DFT results

Crystal & Space group & System & Method & Density of states within about 0.4 eV of the Fermi level [states/eV per atom] \\
\hline
cubic ordered CdSe$_{0.75}$S$_{0.25}$ & Pm$\bar{3}$m, cubic & In on the Cd site ($\mathrm{In_{Cd}}$) (next to 6 Se), 6.25% In substitution & r²SCAN & 0.059 \\